Simulation summary

crystal; symmetry; system; method; remark; result; observed
GaFeRuHf; No. 216; -; PBEsol; without LO-TO splitting; highest optical phonon frequency at Γ 214 cm^-1; -
Ru3RhAl4; I4/mmm; neutral Rh vacancy, 40-atom cell; PBEsol; -; electronic density of states near the Fermi level (within about 0.4 eV) 0.607 states/eV per atom; -
CsBH4; F-43m; (001) surface, 14.4 Å film; HISS; -; electron affinity χ 0.58 eV; -
TiAl3-type InPd3; No. 139; lutetium on the palladium site (Lu_Pd) (site 1 of 2), 16.7% Lu; PBEsol; -; electronic density of states near the Fermi level (within about 0.4 eV) 0.407 states/eV per atom; -
AuLa2; No. 62; (001) slab, 9.4 Å film; SG4; -; work function φ 2.43 eV; -
Ti3Se; I-4; (100) surface, 10.1 Å film; BEEF-vdW; -; electronic density of states near the Fermi level (within about 0.2 eV) 1.176 states/eV per atom; -
RhSeI; No. 11; -; HSE06+D3; -; theoretical VBM–CBM gap 1.59 eV; -
cubic strontium titanium oxide; -; indium on the strontium site (In_Sr), 1 in 8; TASK; doubtful; theoretical maximum gap around the Fermi energy 1.181 eV; undoped SrTiO3 (Pm-3m): band gap 3.2 eV (298 K)
AlAgAu4Mg2; No. 166; neutral magnesium-on-aluminum antisite defect (Mg_Al), 32-atom cell, from the pure elements; PET-OMAD-S (machine-learned potential); -; formation enthalpy -0.19 eV; -
MoTa2Si2; No. 127; aluminum on the silicon site (Al_Si), 1 in 12; PET-MAD-S 1.6 (machine-learned potential); -; energy of substitution 0.72 eV; -
NiTeO4; No. 74; (110) slab, 4.3 Å film; HISS; not the ground state; theoretical VBM–CBM gap 3.83 eV; -
NiBa2N2; No. 139; -; r2SCAN+rVV10; -; formation energy -0.67 eV per atom; -
Ni3Pt2Co3; No. 115; neutral platinum-on-nickel antisite defect (Pt_Ni) (next to 4 Co, 4 Ni and 4 Pt), 32-atom cell, from the pure elements; optB88-vdW; doubtful: it includes the strain energy of another functional's geometry; formation enthalpy 0.11 eV; -
Ga3N2P; Cmc21; (110) surface, 10.2 Å film; PBEsol; -; surface energy per unit area 1.08 J/m^2; -
CuBaAs; No. 198; neutral interstitial oxygen atom (O_i), 24-atom cell, from the pure elements; PBEsol; -; formation enthalpy -2.40 eV; -
FeCaBa2O6; No. 225; neutral calcium-on-barium antisite defect (Ca_Ba), 30-atom cell; r2SCAN; -; "electronic density of states near the Fermi level (within about 0.4 eV) 0.378 states/eV per atom; spin polarization ratio near the Fermi energy -88.12 %; total magnetization of the cell 12 Bohr magnetons; largest local magnetic moment (spin contribution) 2.407 Bohr magnetons"; -
Rh3Ta; No. 194; (0001) slab, 11.0 Å film; r2SCAN+SOC; -; theoretical VBM–CBM gap 0.00 eV; -
Al4Ga2AsSb5; No. 156; neutral aluminum vacancy (V_Al) (site 2 of 4), 36-atom cell; TASK; -; largest local magnetic moment (spin contribution) 0.110 Bohr magnetons; -
MgPd8; I4/mmm; (100) surface, 4.1 Å film; EAM (force field); -; surface energy per unit area 1.80 J/m^2; -
NbSi2C3; Imm2; (100) surface, 9.4 Å film; r2SCAN+SOC; -; surface energy per unit area 1.98 J/m^2; -
AlCu5Ni2Pt2; No. 5; (100) slab, 6.3 Å film; PBEsol; -; work function φ 5.09 eV; -
ZnCuHf4; No. 123; (110) slab, 4.5 Å film; PBEsol; -; surface energy per unit area 1.98 J/m^2; -
Nb2Ru3Al; P4/mmm; (110) surface, 6.6 Å film; PBEsol; -; theoretical VBM–CBM gap 0.00 eV; -
Pt2TeSCl4; No. 1; -; r2SCAN+rVV10; -; "G_Hill 13.19 GPa; modulus of elasticity (Hill average) 33.61 GPa; enthalpy of mixing ΔH_mix from the P-1 end members PtTeCl2 and PtSCl2 13.39 meV per atom; ν_VRH 0.274"; -